First-principles data

Crystal; Case; Functional; Remark; s contribution to the local spin moment in the PAW sphere [electrons]; p spin population ρp inside the atom's PAW sphere [electrons]
low-density amorphous InGaZnO4 (5.24 g/cm³); "O atom (neighbours Zn at 2.04 Å (which has 4 O), Zn at 2.09 Å (4 O), Zn at 2.09 Å (4 O), In at 2.18 Å (5 O); 2.44 Å from the defect) at interstitial H (charge 0; as H on metal; nearest metals Zn at 1.7 Å, In at 2.2 Å, Zn at 2.5 Å, Ga at 2.8 Å and In at 3.1 Å)"; DFT (r2SCAN); "a learned potential made the glass; the structure isn't a minimum in HSE06; this form is never the stable one in HSE06"; 0.005; 0.131